First-principles data

LDA predicts that a Nb3N5(001) slab (Cmcm) (slab thickness = 10.3 Å) has an ionisation energy of 4.9 eV.